Calculated properties

When C10H6O2S2 (P2_1/c) is calculated with r2SCAN+rVV10 shifted to the HSE06 gap, the refractive index at long wavelengths is 1.99, the electronic permittivity is 3.95, the refractive index at 589 nm is 2.14, the birefringence at long wavelengths is 0.071, the birefringence at 589 nm is 0.113 and the Abbe number is 6.2.
We ran r2SCAN+U shifted to the HSE06 gap on MnLi2SiO4 (Pnma) and found that its refractive index at long wavelengths is 1.67, its electronic permittivity is 2.79, its refractive index at 589 nm is 1.69, its birefringence at long wavelengths is 0.017, its birefringence at 589 nm is 0.018 and its Abbe number is 54.
We ran r2SCAN shifted to the HSE06 gap on CsB9H14 (P-1) and found that its refractive index at long wavelengths is 1.75, its electronic permittivity is 3.07, its refractive index at 589 nm is 1.78, its birefringence at long wavelengths is 0.082, its birefringence at 589 nm is 0.100 and its Abbe number is 32.
We ran r2SCAN shifted to the HSE06 gap on TaInBa4O8 (Cmmm) and found that its refractive index at long wavelengths is 1.97, its electronic permittivity is 3.90, its refractive index at 589 nm is 2.01, its birefringence at long wavelengths is 0.034, its birefringence at 589 nm is 0.037 and its Abbe number is 37.
We ran r2SCAN shifted to the HSE06 gap on AcHF4 (Cmcm) and found that its refractive index at long wavelengths is 1.45, its electronic permittivity is 2.11, its refractive index at 589 nm is 1.46, its birefringence at long wavelengths is 0.009, its birefringence at 589 nm is 0.009 and its Abbe number is 100.
We ran r2SCAN shifted to the HSE06 gap on CuP2TeO8 (P21/m) and found that its refractive index at long wavelengths is 1.79, its electronic permittivity is 3.22, its refractive index at 589 nm is 1.83, its birefringence at long wavelengths is 0.167, its birefringence at 589 nm is 0.195 and its Abbe number is 33.
We ran r2SCAN+U shifted to the HSE06 gap on FeCa5O6 (C2/m) and found that its refractive index at long wavelengths is 1.90, its electronic permittivity is 3.62, its refractive index at 589 nm is 1.94, its birefringence at long wavelengths is 0.007, its birefringence at 589 nm is 0.008 and its Abbe number is 33.
We ran r2SCAN+rVV10 shifted to the HSE06 gap on Ca6Sb3As (P2_1/c) and found that its refractive index at long wavelengths is 2.85, its electronic permittivity is 8.15, its refractive index at 589 nm is 3.97, its birefringence at long wavelengths is 0.063, its birefringence at 589 nm is 0.356 and its onset of direct absorption at 1 per μm is 1.89 eV.
When SnFeNa2O4 (P2/m) is calculated with r2SCAN+U shifted to the HSE06 gap, the refractive index at long wavelengths is 1.89, the electronic permittivity is 3.57, the refractive index at 589 nm is 1.96, the birefringence at long wavelengths is 0.110, the birefringence at 589 nm is 0.178 and the onset of direct absorption at 1 per μm is 2.14 eV.
When Bi2Sn2KRb (P3m1) is calculated with r2SCAN shifted to the HSE06 gap + SOC, the refractive index at long wavelengths is 4.35, the electronic permittivity is 19.0, the refractive index at 589 nm is 3.80, the birefringence at long wavelengths is 0.917, the birefringence at 589 nm is 1.146 and the onset of direct absorption at 1 per μm is 0.22 eV.
When Nd2O5C (Cmcm) is calculated with r2SCAN shifted to the HSE06 gap, the refractive index at long wavelengths is 1.86, the electronic permittivity is 3.45, the refractive index at 589 nm is 1.88, the birefringence at long wavelengths is 0.087, the birefringence at 589 nm is 0.092 and the Abbe number is 48.
We ran r2SCAN+rVV10 shifted to the HSE06 gap on Sn2SeS3 (Cm) and found that its refractive index at long wavelengths is 2.75, its electronic permittivity is 7.56, its refractive index at 589 nm is 3.05, its birefringence at long wavelengths is 0.116, its birefringence at 589 nm is 0.082 and its onset of direct absorption at 1 per μm is 2.28 eV.
We ran r2SCAN+rVV10 shifted to the HSE06 gap on C13H9N5O5Zn (C2/c) and found that its refractive index at long wavelengths is 1.84, its electronic permittivity is 3.37, its refractive index at 589 nm is 1.89, its birefringence at long wavelengths is 0.447, its birefringence at 589 nm is 0.507 and its Abbe number is 21.
When Au2CdF8 (P4/mcc) is calculated with r2SCAN shifted to the HSE06 gap, the refractive index at long wavelengths is 1.66, the electronic permittivity is 2.76, the refractive index at 589 nm is 1.69, the birefringence at long wavelengths is 0.098, the birefringence at 589 nm is 0.107 and the Abbe number is 37.
We ran r2SCAN+rVV10 shifted to the HSE06 gap on SnHgI2 (R3m) and found that its refractive index at long wavelengths is 2.67, its electronic permittivity is 7.11, its refractive index at 589 nm is 3.05, its birefringence at long wavelengths is 0.091, its birefringence at 589 nm is 0.144 and its onset of direct absorption at 1 per μm is 2.31 eV.
When V2Zn2BaO8 (P-3) is calculated with r2SCAN shifted to the HSE06 gap, the refractive index at long wavelengths is 1.83, the electronic permittivity is 3.36, the refractive index at 589 nm is 1.88, the birefringence at long wavelengths is 0.037, the birefringence at 589 nm is 0.039 and the Abbe number is 28.